Computed values

- amorphous InGaZnO4, Ga atom (neighbours O at 1.82, 1.85, 1.89 and 1.95 Å; nearest metal Ga at 3.03 Å; 2.82 Å from the defect) at interstitial H (charge 0; as H on metal; nearest metals Zn at 1.7 Å, Ga at 2.2 Å, Zn at 2.8 Å, Ga at 2.8 Å and Ga at 3.0 Å): HSE06 on r2SCAN geometries (remark: a learned potential made the glass; this form is never the stable one in HSE06) s-channel spin population in the atom's projector augmented-wave sphere -0.003 electrons, p-projected spin density integrated over the atomic PAW sphere -0.003 electrons, d-projected spin population within the atomic PAW sphere 0.001 electrons